monoclinic KCu3Se2 in C2/m / DFT-r2SCAN / first-neighbor distance r(Cu–Se) 2.38 Å / first-neighbor distance r(K–Se) 3.32 Å
Li2UCl5 in Pmmn / r²SCAN+U / first-neighbor distance r(Li–Cl) 2.42 Å / first-neighbor distance r(U–Cl) 2.84 Å
Na2ZnS2 in Ibam / DFT-r2SCAN / first-neighbor distance r(Zn–S) 2.36 Å / first-neighbor distance r(Na–S) 2.77 Å
monoclinic RhCu5 in C2/m / DFT-r2SCAN / shortest Cu–Cu bond length 2.52 Å / first-neighbor distance r(Rh–Cu) 2.56 Å
CsBiIn2I6 in R3 / r²SCAN+rVV10 / first-neighbor distance r(Bi–I) 3.05 Å / first-neighbor distance r(In–I) 3.27 Å / first-neighbor distance r(Cs–I) 3.82 Å
tetragonal Sc3TiCo4 in P4/mmm / DFT-r2SCAN / first-neighbor distance r(Ti–Co) 2.59 Å / first-neighbor distance r(Sc–Co) 2.68 Å
cubic GaAlSn in F-43m / DFT-r2SCAN / first-neighbor distance r(Al–Sn) 2.82 Å / first-neighbor distance r(Ga–Al) 2.82 Å
tetragonal Pd5TlSb in P4/mmm / DFT-r2SCAN / first-neighbor distance r(Pd–Sb) 2.64 Å / shortest Pd–Pd bond length 2.87 Å / first-neighbor distance r(Pd–Tl) 2.87 Å
monoclinic Cs3Bi2ScS6 in C2/m / r²SCAN+rVV10 / first-neighbor distance r(Sc–S) 2.64 Å / first-neighbor distance r(Bi–S) 2.83 Å / first-neighbor distance r(Cs–S) 3.40 Å
orthorhombic Na2AgTiF8 in Cmmm / DFT-r2SCAN / first-neighbor distance r(Ti–F) 1.86 Å / first-neighbor distance r(Ag–F) 2.00 Å / first-neighbor distance r(Na–F) 2.24 Å
BaSrY4Cu2O10 in Pmc21 / DFT-r2SCAN / first-neighbor distance r(Cu–O) 1.96 Å / first-neighbor distance r(Y–O) 2.28 Å / first-neighbor distance r(Sr–O) 2.51 Å / first-neighbor distance r(Ba–O) 2.55 Å
triclinic Mg4In5Ga in P-1 / DFT-r2SCAN / first-neighbor distance r(Mg–In) 3.09 Å / first-neighbor distance r(Mg–Ga) 3.10 Å
trigonal TlCdUCl6 in P-31c / r²SCAN+U / first-neighbor distance r(Cd–Cl) 2.65 Å / first-neighbor distance r(U–Cl) 2.78 Å / first-neighbor distance r(Tl–Cl) 3.22 Å
orthorhombic YScNi2Zn in Imm2 / DFT-r2SCAN / shortest Ni–Ni bond length 2.41 Å / first-neighbor distance r(Ni–Zn) 2.51 Å / first-neighbor distance r(Sc–Ni) 2.70 Å / first-neighbor distance r(Y–Ni) 2.72 Å
monoclinic Ba2MnBr6 in P21/c / r²SCAN+U+rVV10 / first-neighbor distance r(Mn–Br) 2.64 Å / first-neighbor distance r(Ba–Br) 3.24 Å
tetragonal Rb2NaReO4 in I-4 / DFT-r2SCAN / first-neighbor distance r(Re–O) 1.82 Å / first-neighbor distance r(Na–O) 2.33 Å / first-neighbor distance r(Rb–O) 2.82 Å
monoclinic Ag3Zn6Al in P21/m / DFT-r2SCAN / shortest Zn–Zn bond length 2.69 Å / first-neighbor distance r(Ag–Zn) 2.70 Å / first-neighbor distance r(Ag–Al) 2.72 Å
orthorhombic Y3PdSi2 in Pnma / DFT-r2SCAN / first-neighbor distance r(Pd–Si) 2.55 Å / first-neighbor distance r(Y–Pd) 2.88 Å
trigonal Rb2GdTbTe4 in P-3m1 / r²SCAN+rVV10 / first-neighbor distance r(Tb–Te) 3.11 Å / first-neighbor distance r(Gd–Te) 3.12 Å / first-neighbor distance r(Rb–Te) 3.62 Å
orthorhombic V2Fe3Al3 in Immm / DFT-r2SCAN / first-neighbor distance r(V–Fe) 2.40 Å / first-neighbor distance r(Fe–Al) 2.49 Å
orthorhombic NbCuAl in Amm2 / DFT-r2SCAN / shortest Cu–Cu bond length 2.39 Å / first-neighbor distance r(Cu–Al) 2.43 Å / first-neighbor distance r(Nb–Cu) 2.86 Å / first-neighbor distance r(Nb–Al) 2.87 Å
TiMnCoPt in F-43m / DFT-r2SCAN / first-neighbor distance r(Mn–Co) 2.64 Å / first-neighbor distance r(Ti–Co) 2.64 Å / first-neighbor distance r(Ti–Pt) 2.64 Å
monoclinic Li2AgCaF8 in C2/m / DFT-r2SCAN / first-neighbor distance r(Li–F) 1.88 Å / first-neighbor distance r(Ag–F) 1.89 Å / first-neighbor distance r(Ca–F) 2.18 Å
rhombohedral NaLi3MnH6 in R-3m / DFT-r2SCAN / first-neighbor distance r(Mn–H) 1.67 Å / first-neighbor distance r(Li–H) 2.01 Å / first-neighbor distance r(Na–H) 2.49 Å